LaPd8Au4 in I4/mmm | DFT (r2SCAN) | zz component of the La electric-field-gradient tensor in its principal axis system: -0.41 ×10²¹ V/m² | EFG asymmetry parameter η at the La site: 0.00 | unsigned quadrupole coupling constant (QCC) of La: 2.03 MHz | highest pure quadrupole resonance frequency of lanthanum: 0.435 MHz
Rb3Y2BiSe6 in C2/m | r²SCAN+rVV10 | zz component of the Y electric-field-gradient tensor in its principal axis system: 1.46 ×10²¹ V/m² | EFG asymmetry parameter η at the Y site: 0.02 | zz component of the Bi electric-field-gradient tensor in its principal axis system: -6.60 ×10²¹ V/m² | EFG asymmetry parameter η at the Bi site: 0.02 | unsigned quadrupole coupling constant (QCC) of Bi: 67.3 MHz | highest pure quadrupole resonance frequency of bismuth: 11.2 MHz
chalcopyrite MgSiP2 in I-42d | DFT (r2SCAN) | zz component of the Mg electric-field-gradient tensor in its principal axis system: 1.34 ×10²¹ V/m² | EFG asymmetry parameter η at the Mg site: 0.00 | unsigned quadrupole coupling constant (QCC) of Mg: 6.43 MHz | highest pure quadrupole resonance frequency of magnesium: 1.93 MHz | zz component of the Si electric-field-gradient tensor in its principal axis system: 0.24 ×10²¹ V/m² | EFG asymmetry parameter η at the Si site: 0.00
Rb2CuI2Cl2 in Cmce | r²SCAN+U+rVV10 | zz component of the Cl electric-field-gradient tensor in its principal axis system: 14.7 ×10²¹ V/m² | EFG asymmetry parameter η at the Cl site: 0.27 | unsigned quadrupole coupling constant (QCC) of Cl: 29.0 MHz | highest pure quadrupole resonance frequency of chlorine: 14.7 MHz
Fe5Ni4 in I4/mmm | DFT (r2SCAN) | zz component of the Ni electric-field-gradient tensor in its principal axis system: 0.65 ×10²¹ V/m² | EFG asymmetry parameter η at the Ni site: 0.17 | unsigned quadrupole coupling constant (QCC) of Ni: 2.55 MHz | highest pure quadrupole resonance frequency of nickel: 1.28 MHz
LaYIn2 in Pmmm | DFT (r2SCAN) | zz component of the La electric-field-gradient tensor in its principal axis system: 7.40 ×10²¹ V/m² | EFG asymmetry parameter η at the La site: 0.08 | unsigned quadrupole coupling constant (QCC) of La: 36.8 MHz | highest pure quadrupole resonance frequency of lanthanum: 7.89 MHz | zz component of the Y electric-field-gradient tensor in its principal axis system: 2.00 ×10²¹ V/m² | EFG asymmetry parameter η at the Y site: 0.30
La2IrPt4Ga3 in P-4m2 | DFT (r2SCAN) | zz component of the La electric-field-gradient tensor in its principal axis system: 3.69 ×10²¹ V/m² | EFG asymmetry parameter η at the La site: 0.58 | unsigned quadrupole coupling constant (QCC) of La: 18.4 MHz | highest pure quadrupole resonance frequency of lanthanum: 3.80 MHz
La2Pd3ZnSn4 in P-4m2 | DFT (r2SCAN) | zz component of the La electric-field-gradient tensor in its principal axis system: 5.45 ×10²¹ V/m² | EFG asymmetry parameter η at the La site: 0.53 | unsigned quadrupole coupling constant (QCC) of La: 27.1 MHz | highest pure quadrupole resonance frequency of lanthanum: 5.64 MHz | zz component of the Zn electric-field-gradient tensor in its principal axis system: -2.60 ×10²¹ V/m² | EFG asymmetry parameter η at the Zn site: 0.00
Nd2Zn5Sn in Cmcm | DFT (r2SCAN) | zz component of the Sn electric-field-gradient tensor in its principal axis system: -5.69 ×10²¹ V/m² | EFG asymmetry parameter η at the Sn site: 0.34
pyrochlore Mn2Sc2O7 | r²SCAN+U | zz component of the Mn electric-field-gradient tensor in its principal axis system: 3.64 ×10²¹ V/m² | EFG asymmetry parameter η at the Mn site: 0.00 | unsigned quadrupole coupling constant (QCC) of Mn: 29.0 MHz | highest pure quadrupole resonance frequency of manganese: 8.71 MHz | zz component of the Sc electric-field-gradient tensor in its principal axis system: -4.89 ×10²¹ V/m² | EFG asymmetry parameter η at the Sc site: 0.00
LaZnSn2 in P4/nmm | DFT (r2SCAN) | zz component of the La electric-field-gradient tensor in its principal axis system: 2.80 ×10²¹ V/m² | EFG asymmetry parameter η at the La site: 0.00 | unsigned quadrupole coupling constant (QCC) of La: 13.9 MHz | highest pure quadrupole resonance frequency of lanthanum: 2.98 MHz | zz component of the Zn electric-field-gradient tensor in its principal axis system: -1.70 ×10²¹ V/m² | EFG asymmetry parameter η at the Zn site: 0.00
AgNbMoO6 in P-31c | DFT (r2SCAN) | zz component of the Mo electric-field-gradient tensor in its principal axis system: 0.159 ×10²¹ V/m² | EFG asymmetry parameter η at the Mo site: 0.00 | unsigned quadrupole coupling constant (QCC) of Mo: 0.084 MHz | highest pure quadrupole resonance frequency of molybdenum: 0.025 MHz | zz component of the O electric-field-gradient tensor in its principal axis system: 2.66 ×10²¹ V/m² | EFG asymmetry parameter η at the O site: 0.41